{"compound": "Mn₁₀PbSi", "space_group": "C2/m", "method": "r2SCAN", "avg. NN distance at the Mn site (12 neighbors) [Å]": 2.794}
{"compound": "MnAu4", "space_group": "C2/m", "method": "PBEsol", "remark": "not the ground state", "avg. NN distance at the Mn site (12 neighbors) [Å]": 2.845}